Calculations on the Ni<sub>3</sub>Au<sub>2</sub>CuSn<sub>6</sub>(10-10) surface (P-31m, #162) (12.2 Å slab) with HSE (remark: doubtful: it includes the strain energy of another functional's geometry) yield a surface energy of 1.1 J m⁻².

Calculations on the TiPtGa(11-20) surface (P6<sub>3</sub>/mmc, #194) (8.7 Å slab) with TM (remark: doubtful: it includes the strain energy of another functional's geometry) yield a surface energy of 2.2 J m⁻².

With r²SCAN, we obtain for a neutral Ag-on-Pt antisite in Sc3Pt2Ag3 (P31m) (24-atom cell, from the pure elements) an energy of formation of 2.1 eV.

Calculations on InRhCu10 (Cm) with r²SCAN yield a DOS within ~0.4 eV of E<sub>F</sub> of 0.340 states/eV per atom and an alloy formation enthalpy from the Amm2 parent compounds RhCu<sub>5</sub> and InCu<sub>5</sub> of -48.98 meV/atom.

With HSEsol, we obtain for the (001) surface of NiV2S4 (C2/m) (10.4 Å film) a DOS within ~0.2 eV of E<sub>F</sub> of 0.460 states/eV per atom.

With SG4, we obtain for neutral La on the Pt site (4-fold site) in La<sub>2</sub>Pt<sub>3</sub>InGe<sub>4</sub> (P-4m2, #115) (calculated in a cell of 30 atoms) a DOS within ~0.4 eV of E<sub>F</sub> of 0.409 states/eV per atom.

Calculations on Sb substituting for Nb (site 2 of 3) in Nb3WSeTe7 (Cm) (1 in 9) with SevenNet-0 (machine-learned potential) (remark: doubtful: it includes the strain energy of another functional's geometry) yield a substitutional energy of 2.1 eV.

With DD-RSH-CAM, we obtain for a neutral C vacancy (next to 2 C) in C<sub>3</sub>Se<sub>2</sub>Cl<sub>4</sub> (P2<sub>1</sub>/m, #11) (calculated in a cell of 36 atoms) (remark: doubtful) a calculated max. energy gap near E<sub>F</sub> of 2.044 eV.

Calculations on Mn<sub>2</sub>Fe<sub>10</sub>CoNi (Amm2, #38) with GGA-PBEsol (remark: doubtful) yield a crystallographic density D<sub>x</sub> of 8.749 g/cm³, an average nearest-neighbor distance ⟨d<sub>NN</sub>⟩ of 2.427 Å, a length of lattice vector a of 3.432 Å, a cell length b of 3.434 Å, a lattice parameter c of 25.31 Å and an average distance d<sub>avg</sub> from Ni to the 12 nearest atoms of 2.451 Å.

Calculations on Ag2Cu4O7F (C2) (far pair) with r2SCAN+rVV10 yield a DOS within ~0.4 eV of E<sub>F</sub> of 0.442 states/eV per atom and a pair binding energy (negative = bound) of -0.148 eV.

Calculations on Ti substituting for Ge in GeS2 (I-42d) (1 in 10) with r²SCAN yield a calculated max. energy gap near E<sub>F</sub> of 1.947 eV and a calculated HOMO-LUMO energy gap ΔE<sub>HL</sub> of 1.947 eV. Experimentally, undoped GeS2 (phase not stated) has a band gap of 3.4 eV.

Calculations on a neutral Cd vacancy in CdHg2ZnTe4 (P-42m) (32-atom cell, from the pure elements) with r²SCAN (remark: doubtful) yield an energy of formation of 2.2 eV.

With DFT-LDA, we obtain for a freestanding sheet of HfZrS<sub>2</sub>Te<sub>2</sub> (Cm, #8) (thickness of 2 layers) a DOS within ~0.2 eV of E<sub>F</sub> of 0.141 states/eV per atom.

Calculations on Mg substituting for Zn (site 1 of 2) in Cd2Zn3O5 (R-3m) (1 in 12) with r²SCAN yield a length of lattice vector a of 3.126 Å, a lattice parameter c of 38.87 Å, an average nearest-neighbor distance at the 6-coordinate dopant site of 2.144 Å and a per-atom volume change ΔV/V<sub>0</sub> of -0.126 %.

Calculations on Co<sub>2</sub>Pt<sub>2</sub>Cu<sub>3</sub> (C2/m, #12) with EAM (force field) (remark: without LO-TO splitting) yield a highest phonon wavenumber at q = 0 (without LO–TO splitting) of 269 cm⁻¹.

With PET-MAD-S 1.6 (machine-learned potential), we obtain for the Ta<sub>3</sub>IrRh<sub>2</sub>(101) surface (P4/mmm, #123) (8.3 Å slab) a surface energy of 2.9 J m⁻².

Calculations on ScNbB<sub>3</sub> (Cmcm, #63) with GGA-PBEsol (remark: without LO-TO splitting) yield a highest phonon wavenumber at q = 0 (without LO–TO splitting) of 794 cm⁻¹.

With r²SCAN, we obtain for a substitutional Ga impurity at the Mn site (11-fold site) in Mn<sub>2</sub>Ge (P6<sub>3</sub>/mmc, #194) (1-in-24 replacement) a DOS within ~0.4 eV of E<sub>F</sub> of 0.553 states/eV per atom, a spin polarisation near the Fermi level of -27.70 %, a total spin moment per cell of 74.44 μB and a maximum atom-resolved spin moment of 3.571 μB.

Calculations on a neutral S vacancy (site 1 of 3) in K<sub>2</sub>Sn<sub>2</sub>S<sub>5</sub> (C2/c, #15) (relative to the pure elements, supercell of 36 atoms) with HSE yield an energy of formation of 2.1 eV.

Calculations on Nb substituting for Ta in CuTa2O6 (Imm2) (1 in 8) with r2SCAN+rVV10 yield a total spin moment per cell of 4 μB and a maximum atom-resolved spin moment of 0.671 μB.

Calculations on a substitutional As impurity at the Te site (3-fold site) in In<sub>2</sub>Te<sub>3</sub> (diindium tritelluride) (Cm, #8) (1-in-21 replacement) with r²SCAN (remark: doubtful) yield a total spin moment per cell of 0.477 μB and a maximum atom-resolved spin moment of 0.043 μB.

Calculations on a substitutional N impurity at the P site in rock-salt indium(III) phosphide (1-in-16 replacement) with MACE-MPA-0 (machine-learned potential) yield a substitutional energy of 1.2 eV.

Calculations on the Pt<sub>2</sub>Pd<sub>2</sub>Sn(110) surface (C2/m, #12) (10.2 Å slab) with LDA (VWN) (remark: doubtful: it includes the strain energy of another functional's geometry) yield a surface energy of 2.1 J m⁻².

With TASK, we obtain for the CdHgTe<sub>2</sub>(001) surface (Pnma, #62) (12.0 Å slab) a conduction band minimum below the vacuum level of 3.2 eV.

With r2SCAN+D3(BJ), we obtain for SiS (silicon(II) sulfide) (Cmc2<sub>1</sub>, #36) a length of lattice vector a of 3.311 Å, a cell length b of 13.57 Å, a lattice parameter c of 3.930 Å, a crystallographic density D<sub>x</sub> of 2.262 g/cm³, an average nearest-neighbor distance ⟨d<sub>NN</sub>⟩ of 2.151 Å and a mean interlayer spacing ⟨d⟩ of 6.786 Å. Measurements on SiS (phase not stated) find a density of 1.85 g/cm³.

Calculations on the Hf<sub>4</sub>C<sub>2</sub>SbAs(11-20) surface (P-6m2, #187) (6.7 Å slab) with HSE yield a DOS within ~0.2 eV of E<sub>F</sub> of 0.414 states/eV per atom.

With GGA-PBEsol, we obtain for the Cs<sub>2</sub>TcBr<sub>6</sub>(110) surface (Fm-3m, #225) (3.7 Å slab) a vacuum work function of 5.2 eV.

With HSE, we obtain for TiCoNiZn (F-43m, #216) a calculated energy gap of 0.0 eV.

Calculations on the Sr<sub>3</sub>Cu<sub>2</sub>Ga<sub>7</sub>(100) surface (C2/m, #12) (4.6 Å slab) with HSE yield a vacuum work function of 3.2 eV.

Calculations on the Sr<sub>3</sub>InAlSi<sub>2</sub>(010) surface (Imm2, #44) (7.2 Å slab) with HSE12s yield a calculated energy gap of 0.0 eV.

With DFT-LDA, we obtain for a substitutional Bi impurity at the Zr site in scheelite-type zirconium orthogermanate (x_Bi = 25%) (remark: doubtful) a total spin moment per cell of 0.247 μB and a maximum atom-resolved spin moment of 0.045 μB.

With HSE, we obtain for a (110) slab of ZnO<sub>2</sub> (zinc dioxide) (Pa-3, #205) (5.2 Å slab) a surface energy of 1.4 J m⁻².